Computed values

| Formula | Symmetry | System | Functional | Remark | Result |
|---|---|---|---|---|---|
| TiMnO4 | No. 14 | (001) in-plane biaxial strain of +1% | PBEsol+DMFT | - | long-time d-shell moment in the paramagnet (maximum over sites) 2.937 Bohr magnetons; largest instantaneous d-shell magnetic moment 3.142 Bohr magnetons |
| Fe7Al2 | No. 164 | - | PBEsol+DMFT | - | long-time d-shell moment in the paramagnet (maximum over sites) 2.225 Bohr magnetons; largest instantaneous d-shell magnetic moment 2.544 Bohr magnetons |
| TaMoSi3C5 | No. 156 | - | PBEsol+DMFT | - | long-time d-shell moment in the paramagnet (maximum over sites) 0.209 Bohr magnetons; largest instantaneous d-shell magnetic moment 1.756 Bohr magnetons; QP mass enhancement 1.115 |
| Fe7Co2 | P-3m1 | - | PBEsol+DMFT | - | long-time d-shell moment in the paramagnet (maximum over sites) 2.004 Bohr magnetons; largest instantaneous d-shell magnetic moment 2.449 Bohr magnetons |
| FeNi9Zn2 | P4/mmm | -2% biaxial strain in the (001) plane | PBEsol+DMFT | - | long-time d-shell moment in the paramagnet (maximum over sites) 2.250 Bohr magnetons; largest instantaneous d-shell magnetic moment 2.574 Bohr magnetons |
| NbRuCoTi | No. 216 | - | PBEsol+DMFT | not the ground state | long-time d-shell moment in the paramagnet (maximum over sites) 0.896 Bohr magnetons; largest instantaneous d-shell magnetic moment 1.746 Bohr magnetons; QP mass enhancement 2.259 |
| Sr3Ni2O5 | No. 65 | - | PBEsol+DMFT | - | long-time d-shell moment in the paramagnet (maximum over sites) 1.784 Bohr magnetons; largest instantaneous d-shell magnetic moment 1.851 Bohr magnetons |
| LT-TiPtGe | - | under +1.2% shear between [001] and [110] | PBEsol+DMFT | - | long-time d-shell moment in the paramagnet (maximum over sites) 0.000 Bohr magnetons; largest instantaneous d-shell magnetic moment 1.573 Bohr magnetons |
| Sc2CrNi9 | P4/mmm | on the lattice of Sc2CrPt9 | PBEsol+DMFT | - | long-time d-shell moment in the paramagnet (maximum over sites) 4.377 Bohr magnetons; largest instantaneous d-shell magnetic moment 4.459 Bohr magnetons |
| CaFeNiSi2 | No. 119 | (001) in-plane biaxial strain of -2% | PBEsol+DMFT | - | long-time d-shell moment in the paramagnet (maximum over sites) 0.234 Bohr magnetons; largest instantaneous d-shell magnetic moment 1.687 Bohr magnetons; QP mass enhancement 1.252 |
| CrFe5Al4 | No. 123 | +2.25% [001] uniaxial strain, lateral dimensions fixed | PBEsol+DMFT | - | long-time d-shell moment in the paramagnet (maximum over sites) 0.628 Bohr magnetons; largest instantaneous d-shell magnetic moment 2.020 Bohr magnetons; QP mass enhancement 1.693 |
| VCrN | No. 162 | - | PBEsol+DMFT | - | long-time d-shell moment in the paramagnet (maximum over sites) 0.563 Bohr magnetons; largest instantaneous d-shell magnetic moment 2.081 Bohr magnetons; QP mass enhancement 1.526 |
| Fe3GaTl2 | P4/mmm | - | PBEsol+DMFT | - | long-time d-shell moment in the paramagnet (maximum over sites) 2.169 Bohr magnetons; largest instantaneous d-shell magnetic moment 2.478 Bohr magnetons |
| infinite-layer CaCuO2 | - | under +1.8% shear between [001] and [100] | PBEsol+DMFT | - | long-time d-shell moment in the paramagnet (maximum over sites) 0.218 Bohr magnetons; largest instantaneous d-shell magnetic moment 0.788 Bohr magnetons; QP mass enhancement 1.978 |
| Mn4GeC2As | P-6m2 | - | PBEsol+DMFT | - | long-time d-shell moment in the paramagnet (maximum over sites) 1.233 Bohr magnetons; largest instantaneous d-shell magnetic moment 2.227 Bohr magnetons; QP mass enhancement 2.793 |
| AgCuCl6 | No. 148 | at 1.5 GPa | PBEsol+DMFT | - | long-time d-shell moment in the paramagnet (maximum over sites) 0.005 Bohr magnetons; largest instantaneous d-shell magnetic moment 0.288 Bohr magnetons |
| CaRhCoP2 | I-4m2 | -0.75% biaxial strain in the (100) plane | PBEsol+DMFT | - | long-time d-shell moment in the paramagnet (maximum over sites) 0.358 Bohr magnetons; largest instantaneous d-shell magnetic moment 1.401 Bohr magnetons; QP mass enhancement 1.443 |
| V2CSb | No. 194 | - | PBEsol+DMFT | - | long-time d-shell moment in the paramagnet (maximum over sites) 0.262 Bohr magnetons; largest instantaneous d-shell magnetic moment 1.826 Bohr magnetons; QP mass enhancement 1.283 |
| Ti2ZrMoSe8 | C2/m | +3% biaxial strain in the (100) plane, other dimensions held | PBEsol+DMFT | - | long-time d-shell moment in the paramagnet (maximum over sites) 1.573 Bohr magnetons; largest instantaneous d-shell magnetic moment 2.281 Bohr magnetons |
| ZrNiGe | No. 62 | uniaxial strain ε = -1% along [010] | PBEsol+DMFT | - | long-time d-shell moment in the paramagnet (maximum over sites) 0.039 Bohr magnetons; largest instantaneous d-shell magnetic moment 1.014 Bohr magnetons; QP mass enhancement 1.168 |
| YTiCl6 | No. 225 | - | PBEsol+DMFT | - | long-time d-shell moment in the paramagnet (maximum over sites) 0.983 Bohr magnetons; largest instantaneous d-shell magnetic moment 1.383 Bohr magnetons |
| SmCuO3 | No. 221 | - | PBEsol+DMFT | - | long-time d-shell moment in the paramagnet (maximum over sites) 0.091 Bohr magnetons; largest instantaneous d-shell magnetic moment 0.947 Bohr magnetons; QP mass enhancement 1.288 |
| NiAg2Cu4 | R3m | - | PBEsol+DMFT | - | long-time d-shell moment in the paramagnet (maximum over sites) 0.323 Bohr magnetons; largest instantaneous d-shell magnetic moment 1.011 Bohr magnetons; QP mass enhancement 1.679 |
| Nb2MnFeIr2Al2 | P-4m2 | +1.5% biaxial strain in the (001) plane | PBEsol+DMFT | - | long-time d-shell moment in the paramagnet (maximum over sites) 1.079 Bohr magnetons; largest instantaneous d-shell magnetic moment 1.918 Bohr magnetons; QP mass enhancement 2.544 |